Calculated properties

Crystal & Symmetry & Case & Method & Remark & Result \\
\hline
tantalum substituted for silicon at the (131) twin boundary in C54-structured TiSi2 & - & one impurity atom per 0.73 nm², a being the shortest cell edge and c the longest & RPBE & not checked against measurements & Rice-Wang ΔW_sep per solute, most favorable free-surface site on either side of the fracture (< 0 embrittling) -0.03 eV \\
XeF2/θ-TaN(0001) with a full monolayer of NH on the next-layer N positions & - & coverage 1.12 per nm², reacted: split into Xe (unbound) and 2 × HF (with H from the surface, unbound), 2 Xe-F bonds opened & r2SCAN+rVV10 & an idealized termination & Ec^nl contribution to E_ads -0.20 eV \\
tetragonal Ti2N & P4_2/mnm, tetragonal & Rh diffusion via vacancies, substituting for Ti, as a complex with a vacant Ti site & PBEsol on r2SCAN geometries & not checked against measurements; activation energies built on it missed their lab check & migration energy for three-dimensional diffusion 2.30 eV; highest saddle-point energy for solute jumps, relative to the most stable solute–vacancy pair 2.21 eV \\
reaction Ru(acac)2(CO)2* → Ru(acac)(CO)2* + acac* on Al-terminated RuAl(100) precovered with 14.9 Al per nm² & - & 1.61 nm² cell, acac: acetylacetonate & r2SCAN+rVV10//rev-vdW-DF2 & the same calculation in rev-vdW-DF2 missed its lab check on clean surfaces' barriers; the layer is metastable; the clean surface was searched harder than the layer; DFT didn't follow the whole path; it binds differently on the clean surface & ΔΔE_TS (covered − clean, each vs. gas phase) 2.07 eV \\
clean Ir(111) surface & - & band of the C-H stretch of CH3 bonded to N (the higher in wavenumber of 2 such; 2 modes per cell) at the reacting site after the step SiMe3* → SiMe2* + Me* (earlier: SiMe3(NMe2) dissociates at its bond to NMe2), 1.0 nm² per periodic cell & r2SCAN+rVV10 & such values missed their lab check in r2SCAN+rVV10; the product may have lower forms & lower end of the band's harmonic frequency range 3004 cm^-1; ω_harm (highest mode of the band) 3011 cm^-1 \\
yttrium-doped wurtzite ZnO (4.17% of the cation sites) with 2.08% compensating cation vacancies & - & fully relaxed, single Zn45Y2O48 SQS & r2SCAN+rVV10 & - & mean Born effective charge of Zn, ⊥ c 2.08 e; Z*33(Zn), mean, with axis 3 along c 2.12 e; mean Born effective charge of Y, ⊥ c 3.59 e; Z*33(Y), mean, with axis 3 along c 3.76 e; mean Born effective charge of O, ⊥ c -2.10 e; Z*33(O), mean, with axis 3 along c -2.15 e \\
the gas-phase ion-pair formation e⁻ + MgPh2 → MgPh⁺ + Ph⁻ + e⁻ & - & - & r2SCAN-D4//ωB97X-D3(BJ) & not checked against measurements & thermodynamic energy threshold E_thr at 0 K 8.57 eV \\
LaCl3(10-10) surface & - & reaction La(OH)2* + Cl* → La vacancy + LaCl(OH)2(g) at a top La atom (originally bonded to 8 Cl), 1.96 nm² slab cell & RPBE//r2SCAN+rVV10 & not checked against measurements & E_des of the etch product 2.98 eV \\
Ru(10-11) with one top-layer Ru atom replaced by Pd & - & - & rev-vdW-DF2 & this method missed its lab check on pure metals & substitution energy E_sub (Pd on the Ru site, elemental solid reference states) -0.51 eV; segregation energy relative to the equivalent site 4.4 Å below the surface (negative if this site is favored) -1.02 eV \\
α-cristobalite SiO2(101) with 4.9 single silanols per nm² & - & reaction La-O-H* + Ti(OMe)4 → La-O-Ti(OMe)3* + MeOH (next cycle's ligand exchange; following O-H* + LaCp3 → O-La(C5H5)2* + CpH and then O-La(C5H5)2* + H2O → O-La(C5H5)(OH)* + CpH and then O-La(C5H5)(OH)* + H2O → O-La(OH)2* + CpH; the grafted La is bonded to two O and two OH of the surface), 1.63 nm² cell & r2SCAN+rVV10 & the starting surface has a lower form & newly formed Ti–O bond distance in the final state 1.71 Å \\
O vacancy in the vicinity of the a-SiO2/a-La2O3 interface & - & z = 1.8 Å into a-La2O3 (z = 0 at interface 1), bonding neighbors: 4 La & HISS & one site in one model; the glass itself may hold the carrier; the defect moves or rebonds away from this site; not converged with the cell's size; a lower structure may be missing; the same calculation in HSE06 missed its lab check & (+2/0) charge transition level above the VBM of amorphous La2O3 4.88 eV \\
CH3NC(CH3)NCH2(ads) → CH3NC(CH2)NCH2(ads) + H(ads) on Al/Cu-terminated η2-CuAl(001) in the b < c < a axis setting & - & - & harmonic transition-state theory on r2SCAN+rVV10//rev-vdW-DF2 & the same calculation in rev-vdW-DF2 missed its lab check on barriers & log10 of the forward rate constant in s⁻¹ at 200 °C -2.7; log10 of the forward rate constant in s⁻¹ at 300 °C 0.0; log10 of the forward rate constant in s⁻¹ at 400 °C 1.9; log10 of the site-normalized backward rate constant in s⁻¹ at unit coverages, 300 °C 6.7; base-10 logarithm of the reactive sticking coefficient at 300 °C 0.0 \\
Al(dmap)I2(ads) → AlI2(ads) + dmap(ads) on Al-terminated NiAl(100) & - & dmap: 1-dimethylamino-2-propoxide & optB88-vdW//rev-vdW-DF2 & this method puts whole depositions too far uphill; an adsorbate has partly split & reaction energy E_rxn, non-interacting separate adsorbates 0.09 eV \\
monoclinic HfO2 & - & N_O-Cu_i associate, charge +1, spin 1/2, on the O site with 3 Hf at a mean 2.08 Å, about C1 symmetry, nucleus: Hf with 6 O at 2.03 to 2.31 Å and 1 N at 2.09 Å, 3.19 Å from the atom with the most spin & r2SCAN on HSE06 geometries & hardly checked against measurements for such a metal; the isotropic part lacks core polarization & A_iso(¹⁷⁷Hf) -7.04 MHz; ¹⁷⁷Hf anisotropic hyperfine parameter b (A∥ = a + 2b) 0.30 MHz \\
bare AlN(10-10) & - & reacted W(NtBu)2(NMe2)2 (split into C10H24N3W (on Al and N) and C2H6N (on Al)), coverage 0.59 per nm² & r2SCAN on r2SCAN+rVV10 geometries & other products may be lower & adsorbate-induced vacuum level shift relative to the adsorbate-free surface -0.93 eV \\
perovskite BaTiO3 with 1 substitutional In_Ti and 1 interstitial H in 8 formula units & - & lowest-energy configuration found, zero stress, space group P1, pseudocubic axes a ≤ b ≤ c, single-domain response at 0 K and constant strain & LDA & the same calculation in r2SCAN+rVV10 missed its lab check; functionals disagree over twofold along one direction; the cell is polar, so this may be a frozen ferroelectric's response & minimum principal static relative permittivity 29.9; intermediate principal static dielectric constant 51.5; maximum principal static relative permittivity 114 \\